compound	space group	case	functional	remark	critical defect concentration for a 10% drop in κ_L at room temperature [per cm³]	critical defect concentration for a 50% drop in κ_L at room temperature [per cm³]
4H-SiC	P63mc	Ti on C's site, 4H polytype, hexagonal (h) C site, charge +2, Ti relaxed off the site, like an interstitial beside a vacancy, no free-carrier scattering, averaged over directions	PBEsol (partly with r2SCAN force constants) + T-matrix and Boltzmann transport	the same calculation in r2SCAN missed its lab check on dopants that give free carriers; the defect's scattering is probably a little low; from a small supercell, whose images affect the defect strongly	1.9e+18	3.3e+19